DFT results

cubic Laves phase LaAl2, r2SCAN structure by HSE06 + Boltzmann transport with a constant relaxation time (remark: the same calculation in r2SCAN missed its lab check on Hall coefficients for a constant mean free path) => low-field ordinary Hall constant at 295 K (positive if hole-like) 3.57 ×10⁻¹⁰ m³/C
Sn4La3 (space group Cmcm), r2SCAN structure, axes a < b < c by LAK + Boltzmann transport with a constant mean free path (remark: the same calculation in r2SCAN missed its lab check) => initial slope dρ_H/dB of the ordinary Hall resistivity for B ∥ a at 295 K (negative if electron-like) 3.13 ×10⁻¹⁰ m³/C, low-field ordinary Hall constant at 295 K for a field applied along the b direction (positive if hole-like) 15.3 ×10⁻¹⁰ m³/C, weak-field ordinary Hall constant at 295 K for a c-axis field (positive if hole-like) 11.4 ×10⁻¹⁰ m³/C, orientationally averaged weak-field ordinary Hall coefficient at 295 K 9.96 ×10⁻¹⁰ m³/C
RuSc3C4 (space group Immm), r2SCAN structure, axes a < b < c by PBEsol + Boltzmann transport with a constant mean free path (remark: the same calculation in r2SCAN missed its lab check; the lattice has imaginary phonons at 295 K in one or more functionals; the mean Hall coefficient's sign depends on the scattering that is assumed; so anisotropic that a polycrystal's value can lie far from the mean) => initial slope dρ_H/dB of the ordinary Hall resistivity for B ∥ a at 295 K (negative if electron-like) -0.506 ×10⁻¹⁰ m³/C, low-field ordinary Hall constant at 295 K for a field applied along the b direction (positive if hole-like) -5.70 ×10⁻¹⁰ m³/C, weak-field ordinary Hall constant at 295 K for a c-axis field (positive if hole-like) -0.791 ×10⁻¹⁰ m³/C, orientationally averaged weak-field ordinary Hall coefficient at 295 K -2.33 ×10⁻¹⁰ m³/C
ZrB12 (space group Fm-3m), r2SCAN structure by HSE06 + Boltzmann transport with a constant relaxation time (remark: the same calculation in r2SCAN missed its lab check on Hall coefficients for a constant mean free path) => low-field ordinary Hall constant at 295 K (positive if hole-like) -2.42 ×10⁻¹⁰ m³/C
Nb5Si3 (space group I4/mcm), r2SCAN structure by LAK + Boltzmann transport with a constant mean free path (remark: the same calculation in r2SCAN missed its lab check) => initial slope dρ_H/dB of the ordinary Hall resistivity for B ∥ a at 295 K (negative if electron-like) -4.57 ×10⁻¹⁰ m³/C, weak-field ordinary Hall constant at 295 K for a c-axis field (positive if hole-like) -6.22 ×10⁻¹⁰ m³/C, orientationally averaged weak-field ordinary Hall coefficient at 295 K -5.12 ×10⁻¹⁰ m³/C
orthorhombic Ni2BaP4, r2SCAN structure, axes a < b < c by r2SCAN + Boltzmann transport with a constant relaxation time (remark: this method missed its lab check on Hall coefficients for a constant mean free path) => initial slope dρ_H/dB of the ordinary Hall resistivity for B ∥ a at 295 K (negative if electron-like) 2.62 ×10⁻¹⁰ m³/C, low-field ordinary Hall constant at 295 K for a field applied along the b direction (positive if hole-like) 6.13 ×10⁻¹⁰ m³/C, weak-field ordinary Hall constant at 295 K for a c-axis field (positive if hole-like) 1.91 ×10⁻¹⁰ m³/C, orientationally averaged weak-field ordinary Hall coefficient at 295 K 3.55 ×10⁻¹⁰ m³/C
Ru5Nb3B2 (space group P4/mbm), r2SCAN structure by r2SCAN + Boltzmann transport with a constant mean free path (remark: this method missed its lab check; so anisotropic that a polycrystal's value can lie far from the mean) => initial slope dρ_H/dB of the ordinary Hall resistivity for B ∥ a at 295 K (negative if electron-like) 6.07 ×10⁻¹⁰ m³/C, weak-field ordinary Hall constant at 295 K for a c-axis field (positive if hole-like) 72.3 ×10⁻¹⁰ m³/C, orientationally averaged weak-field ordinary Hall coefficient at 295 K 28.1 ×10⁻¹⁰ m³/C
ReTi2B2 (space group P4/mbm), r2SCAN structure by PBEsol + Boltzmann transport with a constant mean free path (remark: the same calculation in r2SCAN missed its lab check; a component's sign depends on the scattering that is assumed; so anisotropic that a polycrystal's value can lie far from the mean) => initial slope dρ_H/dB of the ordinary Hall resistivity for B ∥ a at 295 K (negative if electron-like) -0.100 ×10⁻¹⁰ m³/C, weak-field ordinary Hall constant at 295 K for a c-axis field (positive if hole-like) 3.39 ×10⁻¹⁰ m³/C, orientationally averaged weak-field ordinary Hall coefficient at 295 K 1.06 ×10⁻¹⁰ m³/C
Ga5CoY (space group P4/mmm), r2SCAN structure by PBEsol + Boltzmann transport with a constant relaxation time (remark: the same calculation in r2SCAN missed its lab check on Hall coefficients for a constant mean free path; the mean Hall coefficient's sign depends on the scattering that is assumed) => initial slope dρ_H/dB of the ordinary Hall resistivity for B ∥ a at 295 K (negative if electron-like) 1.18 ×10⁻¹⁰ m³/C, weak-field ordinary Hall constant at 295 K for a c-axis field (positive if hole-like) -2.27 ×10⁻¹⁰ m³/C, orientationally averaged weak-field ordinary Hall coefficient at 295 K 0.028 ×10⁻¹⁰ m³/C
pyrite-type RhSe2, r2SCAN structure by LAK + Boltzmann transport with a constant mean free path (remark: the same calculation in r2SCAN missed its lab check) => low-field ordinary Hall constant at 295 K (positive if hole-like) -2.38 ×10⁻¹⁰ m³/C
L12 Pt3Ti by r2SCAN + Boltzmann transport with electron-phonon scattering (remark: this method missed its lab check on Hall coefficients for a constant mean free path) => low-field ordinary Hall constant at 295 K (positive if hole-like) 30.5 ×10⁻¹⁰ m³/C, phonon-limited μH(295 K) 220 cm² V⁻¹ s⁻¹
Ga7Pt3 (space group Im-3m), r2SCAN structure by LAK + Boltzmann transport with a constant relaxation time (remark: the same calculation in r2SCAN missed its lab check on Hall coefficients for a constant mean free path; the mean Hall coefficient's sign depends on the scattering that is assumed) => low-field ordinary Hall constant at 295 K (positive if hole-like) 0.286 ×10⁻¹⁰ m³/C